Calculated properties

cubic perovskite RbZnF3 in Pm-3m by GW (G0W0 from PBE) → calculated band gap 7.41 eV
B1 NaCl by LAK → calculated band gap 6.08 eV; vs measured: band gap = 8.8 eV (cubic)
InAlP2 in P-4m2, +0.8% uniaxial strain along [110] by HSE06 → calculated band gap 2.25 eV; vs measured: Al0.5In0.5P (alloy, F-43m): smallest direct gap = 2.61 eV (film, 6e+17 carriers per cm³, p-type cladding layer in laser structure, photoreflectance)
Zn4Se3O in P-43m by rSCAN → calculated band gap 0.79 eV